Simulation summary

Calculations on the arsenic vacancy with an added sulfur atom near the interface of Al2O3 deposited on cation-terminated In0.5Ga0.5As(001) (distance into In0.5Ga0.5As from interface 1: 2.0 Å (upper cation-terminated (001) face of In0.5Ga0.5As, Al2O3 overlayer)) with TASK (remark: one site in one model; one charge is only metastable; the same calculation in HSE06 missed its lab check) yield a thermodynamic charge-state transition energy (+1/0) from the valence band top of In0.5Ga0.5As of 1.25 eV, a thermodynamic charge-state transition energy (+1/-1) from the valence band top of In0.5Ga0.5As of 1.19 eV and a thermodynamic charge-state transition energy (0/-1) from the valence band top of In0.5Ga0.5As of 1.13 eV. With r²SCAN, we obtain for P_In near the interface of pseudomorphic In0.5Ga0.5As on InP(001) (1.0 angstroms inside the InP from interface 1, at a site with 2 As and 2 P bonds) (remark: one site in one model; the same calculation in HSE06 missed its lab check) a thermodynamic charge-state transition energy (+2/+1) from the valence band top of In0.5Ga0.5As of 0.18 eV.